Computed values

- In-Ga-Zn oxide (amorphous, 3:2:1 metal atomic ratio), Ga atom (bonded to 4 O; 3.04 Å from the defect) at an O vacancy (charge +2; the missing O was bonded to 1 In, 2 Ga and 1 Zn; nearest metals In at 2.3 Å, Ga at 2.3 Å, Ga at 2.4 Å, Zn at 2.9 Å and Ga at 3.0 Å): HSE06 on r²SCAN geometries (remark: such values missed their lab check; a learned potential made the glass) C_Q (e²qQ/h) of ⁷¹Ga 9.4 MHz
- a-GaZnO (Ga:Zn = 5:1), Ga atom (bonded to 4 O; 3.30 Å from the defect) at an O vacancy holding one H (charge +1; as H on metal; the missing O was bonded to 2 Ga and 1 Zn; nearest metals Ga at 1.7 Å, Zn at 2.0 Å, Ga at 2.5 Å, Ga at 2.8 Å and Ga at 3.2 Å): r2SCAN (remark: such values missed their lab check; a learned potential made the glass) C_Q (e²qQ/h) of ⁷¹Ga -7.0 MHz, EFG asymmetry parameter η 0.66
- a-GaZnO (Ga:Zn = 2:1), Ga atom (bonded to 4 O at 1.79 to 1.86 Å), no defects, quench #8: r2SCAN (remark: such values missed their lab check; a learned potential made the glass) C_Q (e²qQ/h) of ⁷¹Ga 15.4 MHz, EFG asymmetry parameter η 0.88
- a-Ga₂O₃, Ga atom (bonded to 4 O; 3.28 Å from the defect) at an O vacancy holding one H (charge -1; as H on metal; the missing O was bonded to 3 Ga; nearest metals Ga at 1.5 Å, Ga at 1.8 Å, Ga at 2.2 Å, Ga at 3.3 Å and Ga at 3.4 Å): HSE06 on r²SCAN geometries (remark: such values missed their lab check; a learned potential made the glass; metals trap two of the electrons) C_Q (e²qQ/h) of ⁷¹Ga -26.0 MHz
- a-GaZnO (Ga:Zn = 1:5), Ga atom (bonded to 4 O; 3.57 Å from the defect) at an O vacancy (charge 0; the missing O was bonded to 4 Zn; nearest metals Zn at 1.5 Å, Zn at 1.7 Å, Zn at 2.4 Å, Zn at 2.9 Å and Zn at 3.0 Å): LAK on r²SCAN geometries (remark: such values missed their lab check; a learned potential made the glass; includes a lasting rearrangement of the glass; the sign means little, as η is near 1) C_Q (e²qQ/h) of ⁷¹Ga 14.8 MHz
- a-InGaO (In:Ga = 1:2), Ga atom (bonded to 4 O; to 5 O without the defect; 2.33 Å from the defect) at an O vacancy with two H 3.5 and 4.1 Å away (charge 0; as two H on metals; the missing O was bonded to 1 In and 2 Ga; the metals nearest to the vacant site are Ga at 2.0 Å, In at 2.0 Å, Ga at 2.3 Å, In at 3.0 Å and In at 3.5 Å): HSE06 on r²SCAN geometries (remark: such values missed their lab check; a learned potential made the glass) C_Q (e²qQ/h) of ⁷¹Ga 28.2 MHz
- a-InGaZnO₄, Ga atom (neighbours O at 1.83, 1.86 and 1.88 Å; H at 1.56 Å; nearest metal Ga at 2.93 Å; 1.56 Å from the defect) at an O vacancy holding one H (charge -1; as H on metal; the missing O was bonded to 1 In, 2 Ga and 1 Zn; nearest metals Ga at 1.5 Å, Zn at 1.7 Å, In at 2.4 Å, Ga at 2.5 Å and Ga at 2.9 Å): HSE06 on r²SCAN geometries (remark: such values missed their lab check; a learned potential made the glass; it may ionize in a larger cell; metals trap two of the electrons, and in HSE06 such forms are almost never as stable as charge +1; the sign means little, as η is near 1) C_Q (e²qQ/h) of ⁷¹Ga 11.7 MHz, EFG asymmetry parameter η 0.99
- In-Ga-Zn oxide (amorphous, 1:4:1 metal atomic ratio), Ga atom (bonded to 4 O at 1.81 to 1.99 Å), no defects, quench #4: HSE06 on r²SCAN geometries (remark: such values missed their lab check; a learned potential made the glass) C_Q (e²qQ/h) of ⁷¹Ga 31.2 MHz
- amorphous In-Ga-Zn oxide (In:Ga:Zn = 5:1:6), Ga atom (bonded to 5 O; 3.66 Å from the defect) at an O vacancy with one H 2.7 Å away (charge -1; as H on metal; the missing O was bonded to 1 In and 3 Zn; the metals nearest to the vacant site are Zn at 1.6 Å, Zn at 1.8 Å, In at 2.0 Å, Zn at 2.2 Å and Zn at 3.1 Å): HSE06 on r²SCAN geometries (remark: such values missed their lab check; a learned potential made the glass; it may ionize in a larger cell; metals trap two of the electrons, and in HSE06 such forms are almost never as stable as charge +1) C_Q (e²qQ/h) of ⁷¹Ga -22.9 MHz
- a-InGaO (In:Ga = 2:1), Ga atom (bonded to 5 O; 3.55 Å from the defect) at an O vacancy holding two H (charge 0; as two H on metals; the missing O was bonded to 2 In and 1 Ga; nearest metals Ga at 1.9 Å, In at 2.0 Å, In at 2.1 Å, In at 3.4 Å and In at 3.8 Å): HSE06 on r²SCAN geometries (remark: such values missed their lab check; a learned potential made the glass; the structure isn't a minimum in HSE06; includes a lasting rearrangement of the glass) C_Q (e²qQ/h) of ⁷¹Ga -9.3 MHz
- a-GaZnO (Ga:Zn = 1:1), Ga atom (bonded to 4 O; to 5 O without the defect; 2.91 Å from the defect) at interstitial H (charge -1; as a hydroxyl; nearest metals Zn at 2.4 Å, Zn at 2.5 Å, Ga at 2.6 Å, Zn at 2.7 Å and Ga at 2.9 Å): r2SCAN (remark: such values missed their lab check; a learned potential made the glass; metals trap two of the electrons; the sign means little, as η is near 1) C_Q (e²qQ/h) of ⁷¹Ga 14.3 MHz, EFG asymmetry parameter η 0.94
- amorphous In-Ga oxide (In:Ga = 1:5), Ga atom (with a share of the trapped electrons; neighbours O at 1.89, 1.92 and 2.09 Å; nearest metal In at 2.66 Å; 2.71 Å from the defect) at interstitial H (charge -1; as a hydroxyl; nearest metals Ga at 2.5 Å, In at 2.7 Å, Ga at 2.7 Å, Ga at 2.9 Å and Ga at 2.9 Å): LAK on r²SCAN geometries (remark: such values missed their lab check; a learned potential made the glass; metals trap two of the electrons, and in HSE06 such forms are almost never as stable as charge +1) C_Q (e²qQ/h) of ⁷¹Ga 20.7 MHz, EFG asymmetry parameter η 0.29